At the r²SCAN+rVV10 level, monoclinic silver lead chloride (Ag4PbCl6) (Cm, no. 8) shows a 4d-projected electron count per Ag site in the occupied bands of 9.9, a mean energy of the filled silver 4d states measured from the valence band edge of -2.07 eV, a 6s-projected electron count per Pb site in the occupied bands of 2.0, a mean energy of the filled lead 6s states measured from the valence band edge of -6.87 eV, a 6p-projected electron count per Pb site in the occupied bands of 1.2 and a 3p-projected electron count per Cl site in the occupied bands of 5.5. At the r²SCAN+rVV10 level, Cs4KH3F2 (Immm) shows a 5p-projected electron count per Cs site in the occupied bands of 5.9, a mean energy of the filled cesium 5p states measured from the valence band edge of -8.32 eV, a 3p-projected electron count per K site in the occupied bands of 6.0, a mean energy of the filled potassium 3p states measured from the valence band edge of -13.40 eV, a 1s-projected electron count per H site in the occupied bands of 1.6 and a mean energy of the filled hydrogen 1s states measured from the valence band edge of -0.61 eV. According to r²SCAN, tetragonal intermetallic Nb2ZnIn (I4/mmm, no. 139) has a 5p-projected electron count per In site in the occupied bands of 2.6 and an occupied In 5p band center relative to the Fermi level of -3.15 eV. At the r²SCAN level, monoclinic intermetallic LaCuAl (C2/m, no. 12) shows a 3p-projected electron count per Al site in the occupied bands of 2.3 and an occupied Al 3p band center relative to the Fermi level of -2.12 eV. According to r²SCAN, orthorhombic intermetallic CaNi4Ga (Cmmm, no. 65) has a 3d-projected electron count per Ni site in the occupied bands of 8.9, an occupied Ni 3d band center relative to the Fermi level of -1.66 eV, a 4s-projected electron count per Ga site in the occupied bands of 1.4, an occupied Ga 4s band center relative to the Fermi level of -7.17 eV, a 4p-projected electron count per Ga site in the occupied bands of 2.7 and an occupied Ga 4p band center relative to the Fermi level of -3.39 eV. According to r²SCAN, rhombohedral intermetallic Sr2Ca2Zn3 (R-3m, no. 166) has a 3d-projected electron count per Zn site in the occupied bands of 10 and an occupied Zn 3d band center relative to the Fermi level of -7.21 eV. According to r²SCAN+rVV10, triclinic C18H20O4 (P-1, no. 2) has a 2p-projected electron count per C site in the occupied bands of 2.8, a mean energy of the filled carbon 2p states measured from the valence band edge of -4.54 eV, a 1s-projected electron count per H site in the occupied bands of 0.7, a mean energy of the filled hydrogen 1s states measured from the valence band edge of -5.17 eV, a 2p-projected electron count per O site in the occupied bands of 4.4 and a mean energy of the filled oxygen 2p states measured from the valence band edge of -3.41 eV. At the r²SCAN+U+rVV10 level, trigonal barium vanadium chloride (BaV2Cl6) (P-31m, no. 162) shows a 5p-projected electron count per Ba site in the occupied bands of 6.0, a mean energy of the filled barium 5p states measured from the valence band edge of -12.89 eV, a 3d-projected electron count per V site in the occupied bands of 3.6, a mean energy of the filled vanadium 3d states measured from the valence band edge of -0.96 eV, a 3p-projected electron count per Cl site in the occupied bands of 5.6 and a mean energy of the filled chlorine 3p states measured from the valence band edge of -3.77 eV.